{"compound": "tetragonal (P42/nmc) ZrO2 with La on 6.25% of the cation sites and W on 3.12% of the cation sites", "system": "stress-free, one quasi-random Zr29La2WO64 cell", "method": "DFT-r2SCAN", "remark": "the same calculation in r2SCAN+rVV10 missed its lab check", "energy relative to the polar Pca21 phase [meV per formula unit]": -5.2}
{"compound": "one Nb atom on free-standing monolayer GaSe with one Se vacancy in the upper face", "system": "where it lands from below", "method": "r2SCAN+rVV10", "Bader charge of Nb [e]": 0.81, "Hirshfeld moment of Nb [μB]": 3.18, "net spin moment [μB]": 5, "shortest Nb-Se distance [Å]": 2.58, "shortest Nb-Ga distance [Å]": 2.84}
{"compound": "amorphous In-Ga-Zn oxide (In:Ga:Zn = 2:3:1)", "system": "O atom (bonded to 3 Ga; 2.89 Å from the defect) at an O vacancy holding one H (charge +1; as H on metal; the missing O was bonded to 2 In and 2 Ga; nearest metals Ga at 1.9 Å, Ga at 2.2 Å, In at 2.4 Å, In at 2.4 Å and Zn at 3.5 Å)", "method": "DFT-r2SCAN", "remark": "not checked against measurements; a learned potential made the glass; without the cell's charged background, about 0.2 eV higher per unit of positive charge; with the core hole its sign may differ", "initial-state O 1s binding-energy shift (relative to its element's mean in the defect-free film) [eV]": 0.81, "initial-state O 1s binding-energy shift (relative to the same atom without the defect) [eV]": 0.03}
{"compound": "MoOCl4(g) + 2 Al(CH3)3(g) → Mo(s) + 2 Al(CH3)Cl2(g) + CO(g) + 3 CH4(g)", "method": "r2SCAN+rVV10//rev-vdW-DF2", "remark": "this method missed its lab check, putting depositions too far uphill", "electronic reaction energy [eV]": -3.70, "reaction free energy with each gas at 1 bar (200 °C) [eV]": -5.38, "reaction free energy with each gas at 1 bar (300 °C) [eV]": -5.72, "reaction free energy with each gas at 1 bar (400 °C) [eV]": -6.05}
{"compound": "monoclinic hafnium oxide", "space_group": "P21/c, no. 14", "system": "strontium-on-hafnium substitution neighboring a tungsten-on-hafnium substitution, charge +1, spin 1/2, about C1 symmetry, nucleus: Hf with 7 O at 1.97 to 2.56 Å, 2.08 Å from the atom with the most spin", "method": "DFT-HSE06", "remark": "this charge is never the stable one; the isotropic part lacks core polarization", "principal ¹⁷⁷Hf hyperfine value (smallest in size) [MHz]": -24.1, "principal ¹⁷⁷Hf hyperfine value (middle in size) [MHz]": -25.8, "principal ¹⁷⁷Hf hyperfine value (largest in size) [MHz]": -27.6}
{"compound": "B2H6 adsorption complex on clean Cu(100)", "system": "coverage 0.99 per nm², intact", "method": "r2SCAN+rVV10", "net Bader charge on the adsorbate [e]": -0.06, "work function change on adsorption [eV]": -0.37}
{"compound": "hexagonal lanthanum oxide", "space_group": "P-3m1, no. 164", "system": "germanium-on-lanthanum substitution neighboring a lanthanum monovacancy, charge -1, spin 1/2, about C1 symmetry, nucleus: La with 7 O at 2.34 to 2.71 Å, 2.71 Å from the atom with the most spin", "method": "DD-PBE0 on HSE06 geometries", "remark": "this charge is never the stable one", "net spin on the atom (in its Voronoi cell) [electrons]": -0.006}
{"compound": "added Sn atom in a-La2O3", "system": "charge 0, mean over cells' lowest sites", "method": "r2SCAN+rVV10 on r2SCAN geometries", "remark": "not checked against measurements; a learned potential made the glass; the glass settled further in some cells", "solution energy (against bulk Sn) [eV]": 1.09, "solution energy (against a free Sn atom) [eV]": -2.30}
{"compound": "P21/c ZrO2 with 3.12% of the cations replaced by Ge and 3.12% by Ce", "system": "stress-free, one quasi-random Zr30GeCeO64 cell", "method": "DFT-PBEsol", "mean static permittivity (at fixed strain)": 21.0, "lowest principal static permittivity (at fixed strain)": 17.6, "middle principal static permittivity (at fixed strain)": 21.5, "highest principal static permittivity (at fixed strain)": 23.8}
{"compound": "substitutional In on the Si site in freestanding WSi2N4 monolayer", "method": "r2SCAN+rVV10", "remark": "a shallow level, mostly set by the cell's size; depends on the cell's size; such values missed their lab check", "transition level above valence band (0/-1) [eV]": 0.41, "transition level below conduction band (0/-1) [eV]": 1.83, "transition level relative to the vacuum level (0/-1) [eV]": -4.81}
{"compound": "gas-phase reaction [ZnH(OMe)]2 → 2 ZnH(OMe)", "method": "a collision-limit estimate on PBE0-D3(BJ)", "remark": "not checked against measurements", "log10 of an upper bound on the high-pressure rate constant in s⁻¹ (200 °C)": 0.5, "log10 of an upper bound on the high-pressure rate constant in s⁻¹ (300 °C)": 3.6, "log10 of an upper bound on the high-pressure rate constant in s⁻¹ (400 °C)": 5.8}
{"compound": "PH3 adsorbed on GaAs(110), with one OH on each top Ga and one H on each top As", "system": "coverage 0.74 per nm², intact", "method": "r2SCAN+rVV10", "remark": "the surface is metastable, as it has a lower form", "shortest nonbonded distance from adsorbate P to surface H [Å]": 2.49, "largest change in P-H bond length on adsorption [Å]": -0.007}